With PBEsol, we obtain for Pt₁₀Sc₂SbAs [No. 139] a bulk elastic modulus of 205 GPa.
Calculations on In₂Sr₃As₄ [No. 12] with PBEsol yield a bulk elastic modulus of 24 GPa.
With PBEsol, we obtain for CeS2 [Fm-3m] a bulk elastic modulus of 85 GPa.
With MACE-MPA-0 (machine-learned potential), we obtain for Bi₂Pb₂AsPO₁₀ [No. 1] a bulk elastic modulus of 36 GPa.